Task: estimate the HSE06 result for a nearest-neighbor V_Zr–H_i pair in HfZrO4 (Pc, #7) (chemically ordered alloy) (remark: the host may rearrange around v_Zr–H_i(+2); a lower state of v_Zr–H_i(+2) may be missing; v_Zr(0) can rearrange into a lower defect; the host may rearrange around v_Zr(0); v_Zr can rearrange into a lower defect).
Answer: pairing energy (energy released on pairing) for Fermi level at the host's own trapped hole's level 1.58 eV

Q: What does HSE06 give for In on Hf's site next to Lu on Hf's site in monoclinic HfO2 (P21/c)?
A: The pairing energy (energy released on pairing) for In_Hf^- + Lu_Hf^- → (In_Hf–Lu_Hf)^2- is -0.16 eV.